Calculated properties

Q: What does DFT (LDA) give for Sn2Ge3C (Imm2)?
A: The DOS within ~0.2 eV of EF is 0.103 states/eV per atom, the VRH shear modulus G is 47.98 GPa, the E_VRH is 118.8 GPa, the Hill-averaged Poisson ratio is 0.238, the aggregate compressional wave velocity VP is 4.750 km/s and the polycrystalline transverse sound velocity is 2.786 km/s.

Q: What does PET-OMat-S (machine-learned potential) give for LaSrNSe (Pca21)?
A: The VRH shear modulus G is 21.77 GPa, the E_VRH is 55.03 GPa, the frequency of the highest optical mode at Γ in the computed cell is 505.9 cm^-1, the Hill-averaged Poisson ratio is 0.264, the aggregate compressional wave velocity VP is 3.741 km/s and the polycrystalline transverse sound velocity is 2.119 km/s.

Q: What does hybrid DFT (HSE06) give for the Al5Ti2 (100) surface (C2/m) (11.3 Å film) (remark: doubtful: it includes the strain energy of another functional's geometry)?
A: The surface energy is 1.98 J/m2.

Task: estimate the DFT (LDA) result for the (001) surface of CoCu3Sn6 (P21/c) (13.7 Å film).
Answer: DOS within ~0.2 eV of EF 0.459 states/eV per atom

Task: estimate the PET-OMAD-S (machine-learned potential) result for GaNb (I41/amd).
Answer: VRH shear modulus G 77.38 GPa, E_VRH 199.1 GPa, C11 234.1 GPa, C12 131.9 GPa, C13 93.36 GPa and C33 293.9 GPa

Q: What does hybrid DFT (HSE06) give for In substituting for Zn in Mn2RuZnN (P4/mmm) (1 in 8)?
A: The DOS within ~0.4 eV of EF is 0.315 states/eV per atom, the degree of spin polarisation around EF is -17.19 %, the net spin magnetic moment per cell is 4.37 Bohr magnetons and the largest on-site spin moment is 3.706 Bohr magnetons.

Task: estimate the r2SCAN+SOC result for a neutral Ti-on-Mg antisite (site 1 of 2) in Mg4Ta3TiN8 (R-3m) (32-atom cell, from the pure elements) (remark: doubtful: it includes the strain energy of another functional's geometry).
Answer: ΔEf -0.99 eV

Q: What does DFT (PBEsol) give for the rhombohedral BiBaO3 (10-10) surface (3.6 Å film)?
A: The surface energy is 0.68 J/m2.

Task: estimate the hybrid DFT (HSE06) result for AuRh2La2 (Cmmm).
Answer: calculated VBM–CBM gap 0.00 eV

Task: estimate the DFT (r2SCAN) result for CrHf4N4 (I4/m).
Answer: DOS within ~0.4 eV of EF 0.332 states/eV per atom, degree of spin polarisation around EF -1.62 % and largest on-site spin moment 2.142 Bohr magnetons

Task: estimate the DFT (PBEsol) result for neutral Va_K in YKO2 (P63/mmc) (32-atom cell).
Answer: average nearest-neighbor outward relaxation at the defect site 0.096 Å and maximum host-atom displacement Δr_max 0.097 Å

Q: What does DFT (r2SCAN) give for the NpAsS (100) surface (P4/nmm) (3.8 Å film)?
A: The surface energy is 0.66 J/m2.

Q: What does hybrid DFT (HSE06) give for the InSc2S (11-20) surface (R3m) (7.0 Å film)?
A: The DOS within ~0.2 eV of EF is 0.614 states/eV per atom.

Task: estimate the HSE12 result for the wurtzite-derived Mg2SbN3 (100) surface (Cmc21) (5.1 Å film).
Answer: calculated VBM–CBM gap 2.80 eV

Q: What does DFT (r2SCAN) give for ZnBeS2 (Cm)?
A: The calculated VBM–CBM gap is 3.23 eV.

Task: estimate the DFT (r2SCAN) result for neutral Va_Pd in In4Pd4Mg5 (P-1) (26-atom cell).
Answer: average nearest-neighbor outward relaxation at the defect site -0.058 Å and maximum host-atom displacement Δr_max 0.181 Å

Q: What does PET-MAD-S 1.6 (machine-learned potential) give for Ge_Si (site 6 of 6) in PdSi3P2 (P1) (1 in 18)?
A: The ΔE_sub is 0.30 eV.

Task: estimate the DFT (r2SCAN) result for Y_Nb in B-Nb2O5 (C2/c) (25% Y).
Answer: net spin magnetic moment per cell 2 Bohr magnetons and largest on-site spin moment 0.814 Bohr magnetons

Task: estimate the hybrid DFT (HSE06) result for Mg2Ag3In (Cmmm).
Answer: DOS within ~0.4 eV of EF 0.212 states/eV per atom

Task: estimate the DFT (PBEsol) result for the Al5Cu4Rh (110) surface (P4/m) (4.6 Å film).
Answer: vacuum work function 4.29 eV

Task: estimate the r2SCAN+D3(BJ)-ATM result for the NbVO4 (010) surface (C2/c) (10.0 Å film).
Answer: surface energy 0.45 J/m2

Task: estimate the r2SCAN+D3(BJ)-ATM result for a 2D sheet of SbAsTe3 (Pnma) (2 layers).
Answer: cleaving energy 0.33 J/m2

Task: estimate the PET-OMat-S (machine-learned potential) result for AlSc2Cu3SiSe8 (P-4).
Answer: Debye temperature from elastic constants 212.4 K

Task: estimate the DFT (PBEsol) result for VAl12 (Im-3).
Answer: bulk modulus 89 GPa